We ran PBEsol on CdSbO3 (R3, #146) and found that its heat of formation is -1.24 eV per atom.

When Mg2ZnO3 (Cmmm, #65) is calculated with r2SCAN, the heat of formation is -2.50 eV per atom.

When GaAl3N3Sb (P3m1, #156) is calculated with LDA (remark: doubtful: it includes the strain energy of another functional's geometry), the heat of formation is -1.08 eV per atom.

When Pb3SnSe4 (P4/mmm, #123) is calculated with SCAN (remark: doubtful: it includes the strain energy of another functional's geometry), the heat of formation is -0.54 eV per atom.